formula, symmetry, case, functional, remark, E_f [eV/atom], experiment
Al5BN6, P-62m, -, DFT (r2SCAN), doubtful: it includes the strain energy of another functional's geometry, -1.04, -
hexagonal LiCuS, "P6_3/mmc, No. 194", -, SevenNet-0 (machine-learned potential), -, -0.68, -
trigonal CdMg4ZnSe6, "P3m1, No. 156", -, SevenNet-0 (machine-learned potential), -, -1.05, -
tetragonal ordered Hf2Al0.25Ga0.75, "P422, No. 89", -, DFT-PBE, -, -0.37, -
tetragonal barium tungstate, "I4_1/amd, No. 141", -, DFT-PBE, -, -2.74, "BaWO4 (tetragonal, I41/a): formation enthalpy -1634 kJ/mol, or -2.823 eV/atom"
LiNa3O2, Ibam, -, DFT-PBE, -, -1.12, -
rhombohedral ordered Hf0.4Zr0.6N, "R-3m, No. 166", -, DFT-PBEsol, -, -1.97, -
rhombohedral ordered Al0.75In0.25Sb0.75As0.25, "R3m, No. 160", -, DFT-PBE, -, -0.19, -
monoclinic CdHg5Se6, "Pm, No. 6", -, DFT-PBE, -, -0.28, -
monoclinic ZrTa2C3, "P2_1/m, No. 11", -, PET-OMat-S (machine-learned potential), -, -0.78, -
monoclinic LaLuTa2O8, "P2, No. 3", -, MACE-MPA-0 (machine-learned potential), -, -3.43, -
ordered HfSe1.5S0.5, -, sheet, DFT (LDA), -, -1.39, -
tetragonal Y2BiO2, "I4/mmm, No. 139", -, rev-vdW-DF2, doubtful: it includes the strain energy of another functional's geometry, -2.88, -
trigonal ordered Sn0.5Si0.5C, "P3m1, No. 156", -, DFT-PBE, -, 0.42, -
monoclinic ordered SnS0.5SeTe0.5, "Pm, No. 6", "sheet, 1 ML", SevenNet-0 (machine-learned potential), doubtful: it includes the strain energy of another functional's geometry, -0.31, -
HfSn2S5Se, Cm, -, r²SCAN+D3(BJ)+SOC, doubtful: it includes the strain energy of another functional's geometry, -0.93, -